{"compound": "(111) Sc₆In₂N surface", "space_group": "No. 225", "system": "15.4 Å slab", "method": "DFT-PBEsol", "surface energy per unit area [J/m2]": 1.36}
{"compound": "Sc4RhInGa2", "space_group": "R-3m", "system": "(11-20) surface, 11.8 Å film", "method": "optPBE-vdW", "remark": "doubtful: it includes the strain energy of another functional's geometry", "surface energy per unit area [J/m2]": 1.11}
{"compound": "(001) NdTiGe surface", "space_group": "No. 129", "system": "7.8 Å slab", "method": "PBEsol+SOC", "remark": "doubtful: the run may have ended in a false, metastable or unconverged electronic or spin state", "surface energy per unit area [J/m2]": 0.62}
{"compound": "AmI₂ (americium(II) iodide)", "space_group": "No. 14", "system": "(001) surface plane, 7.6 Å slab", "method": "DFT-HSE06", "remark": "doubtful: it includes the strain energy of another functional's geometry", "surface energy per unit area [J/m2]": 0.27}
{"compound": "RuNi4Ga5", "space_group": "P4/mmm", "system": "(110) surface, 8.3 Å film", "method": "DFT-PBEsol", "surface energy per unit area [J/m2]": 1.39}
{"compound": "CuVO3", "space_group": "Cm", "system": "(010) surface, 6.3 Å film", "method": "DFT-r2SCAN", "remark": "doubtful: it includes the strain energy of another functional's geometry", "surface energy per unit area [J/m2]": 0.91}
{"compound": "(112̄0) Sr₂AsI surface", "space_group": "No. 166", "system": "13.7 Å slab", "method": "DFT-PBEsol", "surface energy per unit area [J/m2]": 0.66}
{"compound": "(010) HgIn₂PbCl₄ surface", "space_group": "No. 12", "system": "6.5 Å slab", "method": "DFT-PBEsol", "surface energy per unit area [J/m2]": 0.24}